{"formula": "rhombohedral Al3VZr2", "sg": "R-3m", "case": "under uniaxial strain of +2.4% in the [0001] direction, other dimensions fixed", "xc": "DFT-r2SCAN", "mean distance to the nearest neighbour [Å]": 2.815, "shortest distance from V to its first shell of neighbours [Å]": 2.705, "longest distance from V to its first shell of neighbours [Å]": 2.705}
{"formula": "tetragonal Zn2Cu2CaB", "sg": "P4/mmm", "case": "in the CaRu2Zn2B lattice", "xc": "DFT-r2SCAN", "mean distance to the nearest neighbour [Å]": 2.336, "mean distance from the Cu site to its 2 nearest neighbours [Å]": 2.094}
{"formula": "Si2C", "sg": "I-4m2", "case": "on the lattice of Ge2C", "xc": "DFT-r2SCAN", "mean distance to the nearest neighbour [Å]": 2.097, "mean distance from the Si site to its first shell of neighbours [Å]": 2.146}
{"formula": "trigonal ZrSrSO6", "sg": "P312", "case": "sheared by +2.4% between the [11-20] and [0001] axes", "xc": "DFT-r2SCAN", "mean distance to the nearest neighbour [Å]": 1.818, "shortest distance from Zr to its first shell of neighbours [Å]": 2.086, "longest distance from Zr to its first shell of neighbours [Å]": 2.090}
{"formula": "TaNb3C2As2", "sg": "P3m1", "case": "on the lattice of TaNb3C2P2", "xc": "DFT-r2SCAN", "mean distance to the nearest neighbour [Å]": 2.301, "mean distance from the As site to its 6 nearest neighbours [Å]": 2.612}
{"formula": "monoclinic BiCaSe3", "sg": "C2/m", "case": "in the BaBiSe3 lattice", "xc": "DFT-HSE06", "mean distance to the nearest neighbour [Å]": 2.711, "mean distance from the Ca site to its 7 nearest neighbours [Å]": 3.341}
{"formula": "tetragonal GaMn2AgSe4", "sg": "I-42m", "case": "in the AgCd2GaSe4 lattice", "xc": "DFT-r2SCAN", "mean distance to the nearest neighbour [Å]": 2.527, "mean distance from the Mn site to its 4 nearest neighbours [Å]": 2.602}
{"formula": "rutile tin(IV) oxide", "case": "+1.5% biaxial strain in (100), no Poisson relaxation", "xc": "DFT-HSE06", "mean distance to the nearest neighbour [Å]": 2.080, "shortest distance from O to its first shell of neighbours [Å]": 2.080, "longest distance from O to its first shell of neighbours [Å]": 2.081}
{"formula": "tetragonal Ru2Ir", "sg": "I4/mmm", "case": "in the IrPt2 lattice", "xc": "DFT-r2SCAN", "mean distance to the nearest neighbour [Å]": 2.739, "mean distance from the Ru site to its 12 nearest neighbours [Å]": 2.758}
{"formula": "monoclinic InTiAg2O4", "sg": "C2/m", "case": "in the Ag2CrInO4 lattice", "xc": "DFT-PBEsol", "mean distance to the nearest neighbour [Å]": 2.052, "mean distance from the Ti site to its 6 nearest neighbours [Å]": 2.038}
{"formula": "tetragonal GaNi2Mn", "sg": "P4/mmm", "case": "in the MnIr2Ga lattice", "xc": "DFT-r2SCAN", "mean distance to the nearest neighbour [Å]": 2.617, "mean distance from the Ni site to its 8 nearest neighbours [Å]": 2.617}
{"formula": "tetradymite-type Sb2SeTe2", "sg": "R-3m", "case": "+6.75% shear strain between [1-100] and [0001]", "xc": "r²SCAN+D3(BJ)", "mean distance to the nearest neighbour [Å]": 2.975, "shortest distance from Sb to its first shell of neighbours [Å]": 2.969, "longest distance from Sb to its first shell of neighbours [Å]": 3.002}